{"compound": "3C-SiC", "space_group": "F-43m", "system": "Li on C's site, charge +3, Li relaxed off the site, like an interstitial beside a vacancy, no free-carrier scattering", "method": "PBEsol (partly with r2SCAN force constants) + T-matrix and Boltzmann transport", "remark": "the same calculation in r2SCAN missed its lab check on dopants that give free carriers; the defect's scattering is probably a little low; may not be converged in the phonon mesh; from a small supercell, whose images affect the defect strongly", "threshold defect concentration (lowering the lattice thermal conductivity at 300 K by 10%) [cm⁻³]": 2.4e+18, "threshold defect concentration (lowering the lattice thermal conductivity at 300 K by 50%) [cm⁻³]": 5e+19}